Compound  Case  Method  Remark  Thermodynamically stable charge state for all Fermi levels in the Si0.25Ge0.75 gap [e]
regular Si-Si bond with added 2 F near the interface of SiO2 on relaxed Si0.25Ge0.75(001)  0.7 angstroms inside the Si0.25Ge0.75 from interface 2  HISS  one site in one model; shallow levels aren't counted  0.00